Simulation summary

| formula | space group | functional | calculated electronic band gap [eV] |
|---|---|---|---|
| As4Te5 | No. 11 | evGW@r2SCAN | 1.52 |